Simulation summary

According to HSE06, Na on In's site in zinc-blende InP [F-43m] (net spin 0 μB at charge 0 and 1 μB at charge -1) (remark: the spin is unsure; one vibration describes it poorly; from an extrapolated curve; such values missed their lab check) has a Huang Rhys factor (charge 0, from the geometry of charge -1) of 25 and a Huang Rhys factor (charge -1, from the geometry of charge 0) of 67.
According to HSE06, the Si–vacancy complex (Si_Hf–V_O) in monoclinic HfO2 [P21/c] (O sublattice position coordinated by 3 Hf atoms, mean separation 2.08 Å, total spin magnetization 0 μB (charge state 0), 1 μB (charge state -1)) (remark: one vibration describes it poorly; from an extrapolated curve; such values missed their lab check) has a Huang Rhys factor (charge -1, from the geometry of charge 0) of 54.